DFT results

Ni9VZr2 (P4/mmm, #123)
functional: r2SCAN
unscreened plasma energy of free electrons: 2.31 eV
least unscreened plasma energy over polarisations: 1.84 eV
lowest plasmon: 15.15 eV
sunlight absorbed by an opaque piece: 38 %
daylight through a 10 nm film: 10 %
width of hyperbolic range: 0.00 eV

Ag2Sc3Zn (P-3m1, #164)
functional: r2SCAN
mean Bader charge (Sc): 1.52 e
mean Bader charge (Ag): -1.61 e
mean Bader charge (Zn): -1.34 e

CuHf5Pb3 (P63/mcm, #193)
functional: r2SCAN
unscreened plasma energy of free electrons: 2.92 eV
least unscreened plasma energy over polarisations: 1.87 eV
lowest plasmon: 15.68 eV
sunlight absorbed by an opaque piece: 48 %
daylight through a 10 nm film: 24 %
width of hyperbolic range: 0.00 eV

O8P2Rb3Sr (C2/m, #12)
functional: r2SCAN
volume: 17 Å³/atom

LaMn4Si2 (P42/mnm)
functional: r2SCAN
log moment slope with log volume: 0.68
hydrostatic bulk modulus: 80.6 GPa

Cs2Bi2MnS5 (Pnma)
functional: r²SCAN+rVV10
bulk over shear modulus: 1.87
longitudinal sound speed: 3.37 km/s
transverse sound speed: 1.88 km/s
mean sound speed: 2.10 km/s
Debye temperature: 201 K
minimum lattice thermal conductivity: 0.41 W/(m K)

TlAgPbF6 (P42nm)
functional: r²SCAN shifted to the HSE06 gap
onset of direct absorption at 1 per μm: 3.49 eV
calculated onset above band gap: 0.06 eV
onset of direct absorption at 10 per μm: 3.49 eV
direct absorption at 589 nm: 0.00 per μm
efficiency of an ideal solar cell 0.5 μm thick by direct absorption: 1.3 %

C18H20CuN6O8 (P-1, #2)
functional: r²SCAN+rVV10
mean spins with what they induce (Cu): 1 μB

Br7Cd2Rb2Tl (I4/mmm, #139)
functional: r²SCAN+rVV10 shifted to the HSE06 gap
refractive index at long wavelengths: 1.90
electronic permittivity: 3.60
refractive index at 589 nm: 1.96
birefringence at long wavelengths: 0.002
birefringence at 589 nm: 0.001
Abbe number: 19

BaPd3In2 (P6/mmm)
functional: r2SCAN
wavelength (dip in reflectance): 440 nm
reflectance (dip in reflectance): 40 %

Br4Cl2K2Mn (C2/m, #12)
functional: HSE06
calculated band gap: 1.2 eV

AlPd8Si2 (C2/m, #12)
functional: r2SCAN
states at the Fermi level: 0.39 per eV per atom